Computed values

## FeV(BO3)2 (space group P312, #149)
spin-polarised G0W0 from HSE06 (with r²SCAN+U's spin-orbit coupling added) results
CBM spin splitting (G0W0+SOC, HSE06 starting point): 1.70 eV
SOC-corrected G₀W₀ bandgap (HSE06 starting point): 3.28 eV
E(lowest empty d) − E_CBM (G₀W₀/HSE06 + SOC): 0.00 eV